Calculated properties

According to rev-vdW-DF2, Rh(CH2CHCH2)(CO)2(ads) → Rh(CH2CHCH)(CO)2(ads) + H(ads) on Rh(211) at a H precoverage of 11.2 nm⁻² (simulation cell of 1.07 nm² in the surface plane) (remark: this method missed its lab check on clean surfaces' barriers; the layer rearranges into a higher form than its reference, and a lower one may exist) has an ETS − EIS, with the adsorbed reactant as initial state of 0.58 eV and an energy of the activated complex relative to the reactant in the gas phase of -2.76 eV.
According to optB88-vdW//rev-vdW-DF2, the reaction SiI3N(CH3)2* → N(CH3)2* + SiI3* on Si-terminated hexagonal MoSi2(10-11) (remark: the same calculation in rev-vdW-DF2 missed its lab check) has an ETS − EIS, with the adsorbed reactant as initial state of 1.23 eV and an energy of the activated complex relative to the reactant in the gas phase of 0.22 eV.
According to optB88-vdW//rev-vdW-DF2, CH3N(a) → CH3(a) + N(a) on RuAl(110)-Al/Ru (remark: the same calculation in rev-vdW-DF2 missed its lab check) has an ETS − EIS, with the adsorbed reactant as initial state of 1.53 eV.
According to optB88-vdW//rev-vdW-DF2, the dissociation of adsorbed CH3CCH2N(CH3)CH3 into adsorbed N(CH3)2 and CH3CCH2 on the Al-terminated NiAl(100) surface (remark: the same calculation in rev-vdW-DF2 missed its lab check) has an ETS − EIS, with the adsorbed reactant as initial state of 0.68 eV.
According to rev-vdW-DF2, HCOOH* dissociation to COOH* and H* on the Ir(111) surface with 1.2 preadsorbed EtCp ligands per nm² (simulation cell of 1.61 nm² in the surface plane) (remark: this method missed its lab check on clean surfaces' barriers) has an ETS − EIS, with the adsorbed reactant as initial state of 0.58 eV and a reverse activation barrier from the separately adsorbed products of 1.31 eV.
At the RPBE//rev-vdW-DF2 level, the reaction SiH3N(CH3)2* → N(CH3)2* + SiH3* on Si-terminated CoSi2(111) precovered with 3.6 CO per nm² (simulation cell of 1.12 nm² in the surface plane) (remark: a lower path may have been missed; the reactant is unbound in this method, so this means little) shows an ETS − EIS, with the adsorbed reactant as initial state of 0.78 eV.
At the optB88-vdW//rev-vdW-DF2 level, the dissociation of adsorbed TiI4 into adsorbed TiI3 and I on the Si-terminated C54-TiSi2(111) surface precovered with 3.7 N(CH3)2/nm² (simulation cell of 1.36 nm² in the surface plane) (remark: the same calculation in rev-vdW-DF2 missed its lab check on clean surfaces' barriers; the surface itself rearranges; the layer rearranges into a higher form than its reference, and a lower one may exist) shows an ETS − EIS, with the adsorbed reactant as initial state of 1.46 eV and an energy of the activated complex relative to the reactant in the gas phase of 0.45 eV.
At the optB88-vdW//rev-vdW-DF2 level, the dissociation step *Hf(HCl)(NH2)Cl2 → *Hf(NH2)Cl2 + *HCl on the (100) facet of HfN terminated by both Hf and N (remark: the same calculation in rev-vdW-DF2 missed its lab check; freeing the products takes more than this barrier; a reactant or product has no intact minimum; further bonds break past the saddle) shows an ETS − EIS, with the adsorbed reactant as initial state of 0.26 eV.
According to rev-vdW-DF2, SiH3CH3* → SiH2CH3* + H* on CsCl-type RuSi(110), Ru/Si termination, 2.1 C(CH2)3 per nm² precoverage (0.97 nm² cell, tmm: trimethylenemethane) (remark: this method missed its lab check on clean surfaces' barriers; it may split as it lands) has an ETS − EIS, with the adsorbed reactant as initial state of 0.44 eV.
According to optB88-vdW//rev-vdW-DF2, the reaction Ni(CH2CHCH)* → Ni* + CH2CHCH* on Ni-terminated δ-Ni2Si(100) (axes b < a < c) precovered with 8.6 SiCl per nm² (simulation cell of 1.05 nm² in the surface plane) (remark: the same calculation in rev-vdW-DF2 missed its lab check on clean surfaces' barriers; the layer rearranges into a higher form than its reference, and a lower one may exist; the layer has a lower arrangement that the search missed; the barrier may be far too high, as the path may not begin at the reactant's lowest pose; the saddle has no imaginary mode on a rigid slab) has an ETS − EIS, with the adsorbed reactant as initial state of 2.49 eV.
According to RPBE//rev-vdW-DF2, the reaction Si2H6* → SiH3SiH2* + H* on Ru(0001) precovered with 5.9 Cl per nm² (1.02 nm² cell) (remark: an adsorbate has partly split; it may split as it lands) has an ETS − EIS, with the adsorbed reactant as initial state of 0.06 eV.
According to r2SCAN+rVV10//rev-vdW-DF2, the reaction HCOOH* → CHOH* + O* on Mo(110) precovered with 1.8 CH2CHCHCH2 per nm² (1.12 nm² cell) (remark: the same calculation in rev-vdW-DF2 missed its lab check on clean surfaces' barriers; the layer has a lower arrangement that the search missed; the barrier may be too high, as the path starts above the reactants' lowest state) has an ETS − EIS, with the adsorbed reactant as initial state of 0.47 eV, a reverse activation barrier from the separately adsorbed products of 1.84 eV and a TS energy shift, covered minus clean surface, gas-referenced of 0.15 eV.
At the optB88-vdW//rev-vdW-DF2 level, loss of one Cl from adsorbed SiCl2N(C(CH3)(NCH(CH3)2))(CH(CH3)2) to adsorbed SiClN(C(CH3)(NCH(CH3)2))(CH(CH3)2) plus adsorbed Cl on Ni/Si-terminated NiSi(010) in the b < a < c setting (remark: the same calculation in rev-vdW-DF2 missed its lab check) shows an ETS − EIS, with the adsorbed reactant as initial state of 0.21 eV.
According to optB88-vdW//rev-vdW-DF2, the reaction Cu(cyclo[CCH2CH2CHCHCH2CH2CH])(hfac)* → Cu(hfac)* + cyclo[CCH2CH2CHCHCH2CH2CH]* on Al/Cu-terminated θ-CuAl2(101) (hfac: hexafluoroacetylacetonate) (remark: the same calculation in rev-vdW-DF2 missed its lab check; the saddle has no imaginary mode on a rigid slab; the barrier may be too low, as DFT didn't follow the whole path) has an ETS − EIS, with the adsorbed reactant as initial state of 0.34 eV.
At the optB88-vdW//rev-vdW-DF2 level, the reaction Al(C2H5)I* → AlI* + C2H5* on Al/Cu-terminated η2-CuAl(001) (axes b < c < a) (remark: the same calculation in rev-vdW-DF2 missed its lab check) shows an ETS − EIS, with the adsorbed reactant as initial state of 0.66 eV.